1. LaBN2 (R-3c): r2SCAN shifted to the HSE06 gap ordinary refractive index at 589 nm 2.54, refractive index along the c axis at 589 nm 2.40
2. SrAl2Se2S2 (Cccm): r2SCAN+rVV10 shifted to the HSE06 gap index of refraction for a-polarized light (589 nm) 2.31, b-axis refractive index at 589 nm 2.18, refractive index along the c axis at 589 nm 2.26
3. monoclinic C$_{14}$H$_{10}$N$_2$OS (#7): r2SCAN+rVV10 shifted to the HSE06 gap 589 nm refractive index along an indicatrix axis inclined at 46° to a 2.06, refractive index at 22° from [001] at a wavelength of 589 nm 2.08, b-axis refractive index at 589 nm 2.62
4. tetragonal Pb$_4$Ga$_4$GeS$_{12}$ (#114): r2SCAN shifted to the HSE06 gap ordinary refractive index at 589 nm 2.78, refractive index along the c axis at 589 nm 2.82
5. monoclinic C$_{14}$H$_{13}$NO$_4$ (#7): r2SCAN+rVV10 shifted to the HSE06 gap refractive index at 8° from [001] at a wavelength of 589 nm 1.56, refractive index nearly perpendicular to (100) at a wavelength of 589 nm 1.91, b-axis refractive index at 589 nm 1.98
6. KZn₄AsP₂ (#166): r2SCAN shifted to the HSE06 gap ordinary refractive index at 589 nm 3.98, refractive index along the c axis at 589 nm 3.47
7. monoclinic AgZn(SeO$_4$)$_2$ (#12): r2SCAN shifted to the HSE06 gap refractive index at 19° from [001] at a wavelength of 589 nm 2.22, refractive index at 589 nm in a direction 14° from the b axis 2.43, 589 nm refractive index along an indicatrix axis inclined at 24° to a 2.69
8. Sc3GaTe6 (Cmc21): r2SCAN+rVV10 shifted to the HSE06 gap index of refraction for a-polarized light (589 nm) 4.15, b-axis refractive index at 589 nm 4.02, refractive index along the c axis at 589 nm 4.30
9. monoclinic CsLaCuO$_3$ (#12): r2SCAN shifted to the HSE06 gap refractive index along the c axis at 589 nm 1.91, refractive index n at 589 nm for polarisation normal to (100) 2.06, b-axis refractive index at 589 nm 2.77
10. Ca4N2S (Cmcm): r2SCAN shifted to the HSE06 gap index of refraction for a-polarized light (589 nm) 2.70, b-axis refractive index at 589 nm 2.52, refractive index along the c axis at 589 nm 2.61
11. rhombohedral Sc$_6$TeO$_{12}$ (#148): r2SCAN shifted to the HSE06 gap ordinary refractive index at 589 nm 2.05, refractive index along the c axis at 589 nm 2.02
12. trigonal RbLiOsBr$_6$ (#149): r2SCAN+rVV10 shifted to the HSE06 gap ordinary refractive index at 589 nm 1.93, refractive index along the c axis at 589 nm 2.07